Calculations on Mg5BeNiO8 (space group Immm) with DFT-PBEsol yield an elastic Debye temperature of 806.0 K.
With N12, we obtain for a Ru_Zr center in zirconium germanate (ZrGeO4) (space group C2/c) (1 out of 4) a net spin moment of the cell of 1.999 μB and a largest spin moment on one atom of 1.405 μB.
With DFT-PBEsol, we obtain for In2SnO5 (space group Cmcm) a calculated widest gap near the Fermi level of 1.336 eV and a calculated gap between filled and empty levels of 1.336 eV.
Calculations on a neutral As vacancy (site 2 of 3) in Al5As3Sb2 (space group R3m) (40-atom cell) with DFT-HSE06 yield a calculated gap between filled and empty levels of 0.000 eV.
Calculations on a 2D sheet of MgSn2O3 (space group Pmm2) (thickness 1 layer) with rVV10 yield a cleavage energy of 0.4 J/m2.
With DFT-r2SCAN, we obtain for Sn2PbCdS4 (space group P4/mmm) a density of states within about 0.4 eV of the Fermi level of 0.116 states/eV per atom.
With DFT-r2SCAN, we obtain for IrIn2O6(0 0 1) (space group Pnnm) (d_slab = 8.7 Å) a density of states within about 0.2 eV of the Fermi level of 0.498 states/eV per atom.
Calculations on a Ti_Hf center in HfZrSn (space group P31m) (1 out of 9) with DFT-HSE06 yield a density of states within about 0.4 eV of the Fermi level of 0.433 states/eV per atom.
With DFT-PBEsol, we obtain for a neutral Al-on-Cu antisite (next to 6 Al, 2 Au and 4 Cu) in AuCu3Al2 (space group C2/c) (48-atom cell, from the pure elements) a defect formation energy of 0.4 eV.
Calculations on Co3Pt3Ni(11-20) (space group R3m) (d_slab = 4.0 Å) with DFT-PBEsol yield a mean distance to the nearest neighbour of 2.409 Å, a distance between the film's outermost nuclei of 2.672 Å and a shortest distance between two atoms of 2.171 Å.
With PET-OMat-S (machine-learned potential), we obtain for RhCo4Ga5 (space group P4/mmm) an energy of formation of -0.3 eV/atom.
Calculations on Ca3MgTi4O12 (space group Pm) with DFT-PBEsol yield a hole mass (harmonic mean over directions) of 1.607 m_e.